InGaZnO4 (amorphous, low density, 4.75 g/cm³), O atom (of a hydroxyl; neighbours Zn at 1.99 Å (which has 4 O), In at 2.12 Å (4 O), In at 2.54 Å (5 O); H at 0.968 Å; 0.97 Å from the defect) at an O vacancy holding two H (charge +2; as one H on metal and a hydroxyl; the missing O was bonded to 1 In and 3 Zn; nearest metals Zn at 1.9 Å, In at 1.9 Å, Zn at 2.0 Å, Zn at 3.1 Å and Zn at 3.2 Å) by r2SCAN meta-GGA (remark: such values missed their lab check; a learned potential made the glass) → C_Q (e²qQ/h) of ¹⁷O -6.48 MHz, EFG tensor asymmetry 0.62
amorphous In-Ga-Zn-O (In:Ga:Zn = 5:1:3), O atom (bonded to 2 In and 1 Ga at 1.83 to 2.38 Å), no defects, quench #2 by LAK on r2SCAN geometries (remark: such values missed their lab check; a learned potential made the glass) → C_Q (e²qQ/h) of ¹⁷O 4.25 MHz